An O atom (in C5H14OSbSeSi; bonded to C and Sb; accepting an H bond from O) of the adsorbed product of the step O-Sb(OEt)2* + Se(SiMe3)2 → O-Sb(OEt)(Se(SiMe3))* + SiMe3(OEt) (earlier: Sb(OEt)3 binds at O-H and loses OEt as EtOH) on α-cristobalite SiO2(101) with 4.9 Q³ silanols/nm² (adsorbed at an areal density of 0.61/nm²) was studied in r²SCAN ΔSCF on r²SCAN+rVV10 geometries (remark: not checked against measurements; the product may have lower forms), where its initial-state part of the O 1s shift (relative to O bonded to C and Sb in gaseous Sb(OEt)3) equals 0.98 eV. Within r²SCAN ΔSCF on r²SCAN+rVV10 geometries, an O atom (bonded to H and C, and to La of the surface; accepting 2 H bonds from O, donating an H bond to O) of intact adsorbed iPrOH on hydroxylated h-La2O3(0001) with 10.0 OH nm⁻² (adsorbed at an areal density of 0.83/nm²) (remark: its lab check passed, but had no case like this; one of several forms of this termination; the surface is metastable, as it has a lower form; the substrate's O line converged slowly) is found to have an initial-state part of the O 1s shift (relative to the substrate's own line) of 2.16 eV.